Simulation summary

| Formula | Symmetry | System | Functional | Remark | Electron band mass [m_0] |
|---|---|---|---|---|---|
| SiSe | Cmc21 | - | r²SCAN+D3(BJ) | - | 0.39 |
| monoclinic HfSSe | C2/c | two-dimensional crystal, 2 ML | HSE06+D3 | doubtful | 0.40 |
| Be2Si2PSbAs2 | P1 | - | r2SCAN meta-GGA | - | 0.19 |
| tetragonal CdHgTe4Zn2 | I-4 | - | DFT-LDA | - | 0.05 |
| triclinic HfS5TeZr2 | P1 | - | HSE06+D3 | doubtful | 0.60 |
| monoclinic Cl3Co | C2/m | two-dimensional crystal, 2 ML | GLLB-SC | doubtful | 5.18 |
| tetragonal AlAu2GaZr2 | P-4m2 | - | N12 | doubtful: the gap is so narrow that the bands may be inverted | 0.16 |
| monoclinic HSe2Y | P2_1/m | - | vdW-DF2 | - | 1.59 |